Ti2GaAl5 (Pbam); r2SCAN; reflectivity for light of wavelength 450 nm: 46 %; reflectivity for light of wavelength 550 nm: 50 %; reflectivity for light of wavelength 633 nm: 44 %; reflectivity for light of wavelength 650 nm: 43 %
SrCuScTe2S (Cmcm); r2SCAN + spin-orbit coupling; r2SCAN E_g w/ SOC: 0.46 eV
Mg2Co3Si (P63/mmc); r2SCAN; bulk modulus: 128 GPa
YScGe2 (Pmc21); r2SCAN; density of states at the Fermi level: 0.43 per eV per atom